First-principles data

Calculations on Si3Sn2Ge in Cm with DFT-r2SCAN (remark: doubtful: it includes the strain energy of another functional's geometry) yield a mixing energy relative to SiGe and SiSn in the Cm structure of 5.665 meV per atom.